Calculated properties

According to RPBE//rev-vdW-DF2, the reaction HMe-amd* → Me-amd* + H* on Ir(111) (HMe-amd: N,N'-dimethylacetamidine, Me-amd: N,N'-dimethylacetamidinate) (remark: not checked against measurements) has a ΔE_r (each adsorbed species calculated separately) of -0.44 eV.
According to rev-vdW-DF2//r²SCAN+rVV10, the etch step *MoI2 + *I → MoI3(g) (the Mo is an adatom, and takes I from the terrace) on Mo(110) with a terrace I coverage of 3.6 nm⁻² (lateral cell area of 1.12 nm²) (remark: not checked against measurements; another form of the site takes a further ligand with no barrier) has a ΔE_rxn before desorption of the products of -0.01 eV.
At the optB88-vdW//rev-vdW-DF2 level, NHN* dissociation to N₂* + H* at the (0001) surface of ruthenium (remark: not checked against measurements) shows a ΔE_r (each adsorbed species calculated separately) of -0.84 eV.
According to r²SCAN+rVV10, the reaction O-H* + MoOCl4 → O-MoCl4(OH)* on amorphous SiO₂ with 4.1 OH per 100 Å² of surface (lateral cell area: 1.45 nm²) (remark: not checked against measurements; one patch of a glass that a learned potential made; the product is barely a minimum; the slab has a lower form) has an energy of the adsorbed products relative to the separated reactants of -0.13 eV.
At the optB88-vdW//rev-vdW-DF2 level, CH₃C(CH₂)(CH₃)NH₂* dissociation to CH₃C(CH)(CH₃)NH₂* + H* at the (111) surface of copper (remark: not checked against measurements) shows a ΔE_r (each adsorbed species calculated separately) of 0.71 eV.
At the optB88-vdW//rev-vdW-DF2 level, the reaction Rh(C2H4)2(acac)* → Rh(CH3C(O)CHC(CH2)O)(C2H4)2* + H* on Rh(111) (acac: acetylacetonate) (remark: this method puts whole depositions too far uphill) shows a ΔE_r (each adsorbed species calculated separately) of -0.22 eV.
According to r²SCAN+rVV10, the etch step *WOF + *F → WOF2(g) (the W is an adatom, and takes F from the terrace) on W(110) with 0.9 F per nm² on its terrace (1.13 nm² cell) (remark: not checked against measurements) has a ΔE_rxn before desorption of the products of 0.89 eV and an energy of reaction forming the adsorbed product, lowest-energy structure found of 0.37 eV.
According to r²SCAN+rVV10, the reaction RuO4 → RuO3* + O* at a full inhibitor layer of isopropanol (bound by iPrOH → C3H7O* + ½ H2; 5.0 per nm²) on pristine TiN(100) (lateral cell area: 1.78 nm²) (remark: not checked against measurements; other bonds change too) has an energy of the adsorbed products relative to the separated reactants of -4.39 eV.
According to r²SCAN+rVV10//rev-vdW-DF2, the reaction SiHCl2* → SiHCl* + Cl* on Si-terminated tetragonal WSi2(112) (remark: not checked against measurements) has a ΔE_r (each adsorbed species calculated separately) of -0.52 eV.
At the rev-vdW-DF2//r²SCAN+rVV10 level, the ligand transfer O* + PCl3 → O-PCl2* + Cl*, which hands Cl to a top Hf atom (originally bonded to 5 O) on uncovered amorphous HfO₂ surface (lateral cell area of 1.19 nm²) (remark: not checked against measurements; one patch of a glass that a learned potential made) shows a reaction energy referenced to the separated reactants of -2.53 eV and a product energy relative to the isolated reactants, at the most favourable site found of -3.12 eV.
According to optB88-vdW//rev-vdW-DF2, *PCH₃ → *CH₃ + *P on theta-CuAl₂(001) (Al-terminated) (remark: not checked against measurements) has a ΔE_r (each adsorbed species calculated separately) of -0.54 eV.
At the ωB97M-V//r²SCAN+rVV10 level, the reaction SnCl4(g) → SnCl3* + Cl* (dissociative adsorption) at two neighbouring rebonded atoms at a step's foot (bare Si and bare Si) on otherwise H-terminated Si(001)-(2×1) with rebonded SB steps (4.73 nm² slab cell) (remark: not checked against measurements) shows an energy of reaction, from isolated reactants to product of -3.88 eV.